Calculated properties

| Crystal | Symmetry | Case | Theory | Remark | Result |
|---|---|---|---|---|---|
| clean (110) surface of molybdenum | - | band of the rock of CH3 bonded to three Mo (mixed with the symmetric Mo-C stretch of CH3 bonded to three Mo; the lower in wavenumber of 2 such; one mode per cell) at the reacting site after the step GaMe3 → GaMe2* + Me*, in-plane cell area of 1.1 nm² | r2SCAN+rVV10 | the product may have lower forms | relative contribution of the named vibration to the band 64 % |
| S_O near the interface of monolayer MoS2 capped with amorphous HfO2 | - | site in the amorphous HfO2 film, 0.9 Å off interface 2, CN = 3 (Hf) | HSE06+D3(BJ) | one site in one model; a nearby site is lower; a lower state of another sort isn't counted; includes a wider rearrangement of the stack; not converged with the cell's size; an unsure charge correction; this method missed its lab check; includes rebonding | ΔQ (+6/+2) 37.5 amu^½ Å |
| (111) face of bare platinum | - | ordered monolayer of the phosphonic acid C11H23O3P (R-PO(OH)2 → RPO3H* + ½ H2, R = undec-10-enyl), molecular coverage 5 nm⁻², 1 per periodic cell | r2SCAN+rVV10 on rev-vdW-DF2 geometries | not checked against measurements; includes a rearrangement of the surface | reaction energy per molecule relative to the uncoated surface and gas-phase molecules (negative = favorable) -1.87 eV |
| zinc-blende gallium arsenide | F-43m | rhodium interstitial (Rh(i)), ground-state structure at each charge state q | DFT (r2SCAN) | - | relaxation volume of the defect with charge -1, electron chemical potential at the VBM 11.4 Å^3; relaxation volume in charge state -1 with the Fermi level at the conduction band minimum -6.3 Å^3; ∂E^f/∂ε_biax, (001) plane, tensile ε > 0, q = -1, E_F = VBM -59 meV/%; strain derivative of the defect formation energy for uniaxial stress along [110] (tensile strain positive), charge state -1, E_F at the VBM, minimum over defect orientations -31 meV/%; formation energy change per unit tensile strain under [110] uniaxial stress, highest value over orientations, q = -1, E_F at the valence band maximum -27 meV/% |
| MFM capacitor at 0 V (ferroelectric: tetragonal P4mm BaTiO3 (001), both electrodes: Pt (001)) | - | 17 cation planes thick, ending in BaO, fcc Pt strained to fit the film, abrupt single-domain model, with La in place of all the outermost cations at its top interface, polarized away from the top interface, reached by spontaneous reversal from the opposite polarity, planes counted from the interface that the polarization points away from | r2SCAN+rVV10 | not checked against measurements | out-of-plane polar cation–anion displacement in cation layer 13 0.14 Å; out-of-plane polar cation–anion displacement in cation layer 14 0.15 Å; out-of-plane polar cation–anion displacement in cation layer 15 0.14 Å; out-of-plane polar cation–anion displacement in cation layer 16 0.14 Å; out-of-plane polar cation–anion displacement in cation layer 17 0.16 Å |
| amorphous oxide with a metal composition of In:Ga:Zn = 2:1:3 | - | Zn atom (bonded to 4 O; 3.77 Å from the defect) at interstitial H (charge -1; as H on metal; nearest metals In at 1.8 Å, Ga at 1.9 Å, Zn at 2.5 Å, Zn at 3.2 Å and In at 3.3 Å) | DFT (r2SCAN) | not checked against measurements; a learned potential made the glass; usually not the lowest form at this charge; includes a lasting rearrangement of the glass; without the cell's charged background, about 0.2 eV higher per unit of positive charge; with the core hole its sign may differ | initial-state Zn 1s core-level shift (CLS) from the mean Zn binding energy in the defect-free film -0.04 eV; initial-state chemical shift of the Zn 1s XPS binding energy from the same atom's defect-free value -0.03 eV |
| copper dialuminide | I4/mcm | randomly distributed substitutional Sn on Al sites, c = 11.9/100 per lattice site, or 18% relative to Al sites only | DFT-PBEsol | - | shortest Sn–Sn distance 2.83 Å; shortest Sn–Cu distance 2.59 Å; shortest Sn–Al distance 2.72 Å; shortest Cu–Cu distance 2.41 Å; shortest Cu–Al distance 2.46 Å; shortest Al–Al distance 2.65 Å |
| F_i near the a-Al2O3/a-InGaZnO4 interface | - | 0.2 Å deep in the amorphous Al2O3 measured from interface #1, number of Al bonds 2 for charge +1 e and 3 for charge -1 e | hybrid DFT (HSE06) | one site in one model; a metastable level; includes a wider rearrangement of the stack; involves a charge at which the stack's own anions bond to each other; the defect moves or rebonds away from this site; this method missed its lab check; includes rebonding | ΔQ (+1/0) 20.7 amu^½ Å |
| thermal ALD of RuSi on Ru/Si-terminated CsCl-type RuSi(110) from Ru(Me-amd)2(CO)2, then SiH4, then H2 | - | doses: 10 Pa for 2 s then 100 Pa for 10 s then 100 Pa for 10 s, with 5 s purges, Me-amd: N,N'-dimethylacetamidinate | a mean-field microkinetic model on rev-vdW-DF2 (worse than guessing on published processes) | this model missed its lab check; growth from the precursor alone may be false; the model has no sink for the precursor's carbon, so any that stays limits growth; saturation is unsure, as dense layers rebuild the surface; no growth of RuSi, with solid Si3N4 favoured; that may be false, as this functional puts deposition too far uphill | net Ru deposition per ALD cycle at 200 °C 0.12 atoms/nm² |
| amorphous InGaZnO4 (cooled at 270 K/ps) | - | O atom (bonded to 1 In, 1 Ga and 1 Zn; 3.92 Å from the defect) at an O vacancy with one H 4.0 Å away (charge -1; as H on metal; the missing O was bonded to 2 In and 1 Ga; the metals nearest to the vacant site are Zn at 1.7 Å, In at 2.0 Å, In at 2.5 Å, Zn at 3.0 Å and Ga at 3.5 Å) | DFT (r2SCAN) | not checked against measurements; a learned potential made the glass; it may ionize in a larger cell; metals trap two of the electrons, and in HSE06 such forms are almost never as stable as charge +1; without the cell's charged background, about 0.2 eV higher per unit of positive charge; with the core hole its sign may differ | initial-state O 1s core-level shift (CLS) from the mean O binding energy in the defect-free film -0.44 eV; initial-state chemical shift of the O 1s XPS binding energy from the same atom's defect-free value -0.03 eV |
| gaseous GaH2(NHMe) | - | name: dihydrido(methylamido)gallium | binary-encounter-Bethe (BEB) theory on G0W0 levels//ωB97X-D3(BJ) | not checked against measurements | total electron-impact ionization cross section at 10 eV 0.121 Å²; total electron-impact ionization cross section at 12 eV 0.517 Å²; total electron-impact ionization cross section at 15 eV 1.55 Å²; total electron-impact ionization cross section at 20 eV 3.71 Å²; total electron-impact ionization cross section at 30 eV 6.68 Å²; total electron-impact ionization cross section at 50 eV 9.12 Å² |
| Q³ α-cristobalite SiO2(101) surface (4.9 SiOH nm⁻²) | - | band of the twist of CH2 bonded to C and N (one mode per cell) at the reacting site before the step O-Hf(NEtMe)(OH)2* + H2O → O-Hf(OH)3* + HNEtMe (earlier: Hf(NEtMe)4 binds at O-H and loses NEtMe as HNEtMe, then H2O replaces the grafted group's NEtMe with OH, releasing HNEtMe (twice)), in-plane cell area of 1.6 nm² | DFT-PBEsol | not checked against measurements; rough, from few k-points | integrated IR absorption intensity per cell, summed over both in-plane polarisations 7.7 km/mol |